Calculated properties

According to PBEsol, Pb13Si3 in P3m1, no. 156 has a density of 7.959 g/cm³, a mean distance to the nearest neighbour of 2.846 Å, a lattice constant a of 4.639 Å, a lattice constant c of 31.09 Å and a mean distance from the Pb site to its 4 nearest neighbours of 2.927 Å.
At the PBEsol level, tetragonal LiH2N shows a hole mass (harmonic mean over directions) of 3.800 m_e.
According to WC, Ge3Si3N8 in Pm, no. 6 (-1.5% [010] uniaxial strain) has a calculated smallest direct gap of 3.369 eV.
At the MACE-MPA-0 (machine-learned potential) level, RuCo3Si4 in R3 (+3% biaxial strain in the (10-10) plane) shows a volume of 11.9 Å³ per atom.
According to SevenNet-l3i5 (machine-learned potential), MnCo6 in Cmcm has a formation energy of 0.13 eV per atom.
According to LDA, Co3Fe3Si2 in R3m, no. 160 (under biaxial strain of -4.5% in the (0001) plane, other dimensions fixed) (remark: doubtful) has a density of states within about 0.2 eV of the Fermi level of 0.504 states/eV per atom and a spin polarisation near the Fermi level of -16.41 %.
According to PBEsol, ScInO3 in R32 (at 8 GPa) has a lattice constant a of 5.341 Å, a lattice constant c of 14.15 Å, a density of 5.922 g/cm³, a mean distance to the nearest neighbour of 2.064 Å, a shortest distance from Sc to its first shell of neighbours of 2.039 Å and a longest distance from Sc to its first shell of neighbours of 2.155 Å.
According to PBEsol, GaScN2 in P4/mmm, no. 123 has a volume of 10.5 Å³ per atom.